DFT-LDA gives ZrHf3Si3Ge (Pm) (on the lattice of ZrTi3Si3Ge) a calculated band gap of 0.00 eV.
rVV10 predicts that CS2 (Pbcn) (at 6 GPa) has a volume of 18.9 Å³ per atom.